DFT results

Formula; Symmetry; Functional; Remark; Bulk modulus B [GPa]
tetragonal MnNi₅Al; P4/mmm, No. 123; PBEsol; not the ground state; 168